Simulation summary

Within HSE06@PBE, MoBiLiO6 in Imma, No. 74 is found to have a calculated smallest direct gap of 2.884 eV.

In2PAs in P-4m2, No. 115 ((110) in-plane biaxial strain of +0.8%) was studied in GFN1-xTB (tight binding), where its lowest optical phonon at the zone centre (negative if imaginary) equals 34.80 cm⁻¹.

Ta2TiZrSi2 in Amm2, No. 38 (12 GPa) was studied in r²SCAN, where its longest distance from Si to its first shell of neighbours equals 2.895 Å and its change in volume equals -6.727 %.

Within PET-OMAD-S (machine-learned potential), AuYLiP2 in Pmmm, No. 47 (remark: without LO-TO splitting) is found to have a highest zone-center phonon of 458 cm⁻¹.